When the (100) facet of lautite (CuAsS) (sites: 1) is calculated with RPA, on RPBE's structures, the RPA adsorption energy of OOH is 4.33 eV.

We ran RPA, on RPBE's structures on the zirconium(I) chloride(0001) surface in No. 166 (sites: 1) and found that its RPA adsorption energy of OOH is 4.71 eV.